Computed values

Q: What does DFT (LDA) give for In$_2$CdF$_4$ (I4/mmm) (+2.4% biaxial strain parallel to (001)) (remark: without LO-TO splitting)?
A: The highest-frequency Γ mode without LO–TO splitting is 370 cm⁻¹.

Q: What does DFT-r2SCAN give for Rb$_2$TaNbO$_6$ (R3m)?
A: The m$_e$* is 0.80 m_e.

Task: estimate the DFT-PBEsol result for K$_2$H$_6$GeO$_6$ (R-3) (with the lattice vectors of K$_2$H$_6$PbO$_6$) (remark: doubtful: it relaxed to a cell whose proportions differ from the given one's by over 8%; without LO-TO splitting).
Answer: highest-frequency Γ mode without LO–TO splitting 3427 cm⁻¹

Task: estimate the PET-MAD-S 1.6 (machine-learned potential) result for wurtzite SiC (-0.5% uniaxial strain parallel to [11-20]).
Answer: energy difference ΔE with respect to the unstrained lattice 0.374 meV per atom and stress along the uniaxial loading direction (positive for tension) -2.258 GPa

Q: What does DFT-PBEsol give for BaAg$_2$GaGe (I-4m2)?
A: The lowest zone-centre optic mode frequency (negative when imaginary) is 46.25 cm⁻¹.

Task: estimate the SevenNet-0 (machine-learned potential) result for LuRhH$_6$ (R-3m).
Answer: c$_{44}$ 17.68 GPa, ν$_{VRH}$ 0.373, speed of sound (longitudinal, polycrystalline) 4.223 km/s, v$_t$ (polycrystal) 1.901 km/s and Debye characteristic temperature from elastic data 311.8 K

Task: estimate the PBE0 result for Cs2ThBr5I (I4mm) (-1.6% uniaxial strain along [100]).
Answer: volume 43.7 Å3/atom

Q: What does DFT-HSE06 give for K$_2$H$_2$Se (C2/c) (with the lattice vectors of K$_2$H$_2$Te)?
A: The calculated band-gap energy is 3.75 eV.

Q: What does DFT (LDA) give for SrAg2GaZn (Imm2) (remark: doubtful: it relaxed to a cell whose proportions differ from the given one's by over 8%)?
A: The volume is 20.3 Å3/atom.

Q: What does DD-r2SCANH give for BaMg$_5$P$_4$ (P-3m1) (+1.5% uniaxial strain parallel to [1-100])?
A: The calculated band-gap energy is 1.76 eV.

Task: estimate the WC result for LiSc2TaO6 (R3) (remark: doubtful).
Answer: m$_e$* 3.19 m_e

Q: What does DFT-HSE06 give for SrGa$_3$Al$_4$ (P4/mmm)?
A: The near-Fermi-level density of states (DOS, window half-width ≈ 0.2 eV) is 0.211 states/eV per atom, the VRH shear modulus G is 36.34 GPa, the polycrystalline Young's modulus (Hill) is 91.09 GPa, the c$_{11}$ is 94.67 GPa, the c$_{12}$ is 35.42 GPa and the c$_{13}$ is 44.57 GPa.